DFT results

SCAN run on AlB₃N₄ (P4̄m2), +1.5% biaxial strain in the (110) plane finished: hole conductivity effective mass (directional harmonic mean) = 0.753 m_0, ΔE vs. the undeformed cell = 6.382 meV atom⁻¹, mean in-plane stress σ_∥ (positive = tensile) = 9.824 GPa
DFT (LDA) run on anatase HfO₂ (remark: doubtful) finished: hole conductivity effective mass (directional harmonic mean) = 1.066 m_0
DFT (r2SCAN) run on In2GaAlP4 (Cm), on the lattice of In2GaAlAs4 finished: hole conductivity effective mass (directional harmonic mean) = 0.183 m_0
GLLB-SC run on AgCuO (Cmcm), +3% biaxial strain in the (100) plane finished: hole conductivity effective mass (directional harmonic mean) = 1.044 m_0
RPBE run on HfZrGe₂O₈ (Pm) finished: hole conductivity effective mass (directional harmonic mean) = 2.961 m_0
RPBE run on ScGaAlN₃ (Imm2) finished: hole conductivity effective mass (directional harmonic mean) = 0.485 m_0
AM05 run on Cu2InAlO4 (C2/m), +0.5% biaxial strain in the (001) plane (remark: doubtful) finished: hole conductivity effective mass (directional harmonic mean) = 2.946 m_0
PBE+D3(BJ) run on GaAl₂N₃ (P3m1), -0.75% biaxial strain in the (10-10) plane (remark: doubtful) finished: hole conductivity effective mass (directional harmonic mean) = 0.581 m_0
DFT (PBE) run on KSbSe₂ (P2/c), +1.5% uniaxial strain along [001] finished: hole conductivity effective mass (directional harmonic mean) = 1.435 m_0, ΔE vs. the undeformed cell = 0.658 meV atom⁻¹, uniaxial normal stress (compression negative) = 0.426 GPa
DFT (LDA) run on K₃PCl₆ (Fm3̄m) finished: hole conductivity effective mass (directional harmonic mean) = 1.304 m_0
PBEsol+U run on AlVO₄ (I4₁/a) finished: hole conductivity effective mass (directional harmonic mean) = 1.492 m_0
DFT (PBE) run on YSc2GaN4 (P4/mmm), -0.75% biaxial strain in the (001) plane (remark: doubtful: the gap is so narrow that the bands may be inverted) finished: hole conductivity effective mass (directional harmonic mean) = 0.331 m_0
DFT (PBEsol) run on BaSrZr₂O₆ (P4/mmm), +2.4% uniaxial strain along [001] (remark: doubtful) finished: hole conductivity effective mass (directional harmonic mean) = 1.265 m_0
DFT (PBE) run on ordered Hg₀.₅Zn₀.₅S (P2), +2.4% uniaxial strain along [001], other dimensions held finished: hole conductivity effective mass (directional harmonic mean) = 0.772 m_0
GLLB-SC run on cubic double perovskite Ba₂BiSbO₆, -1.2% biaxial strain in the (001) plane finished: hole conductivity effective mass (directional harmonic mean) = 0.691 m_0
DFT (PBE) run on CaMgNH (I4₁md) (remark: doubtful) finished: hole conductivity effective mass (directional harmonic mean) = 1.257 m_0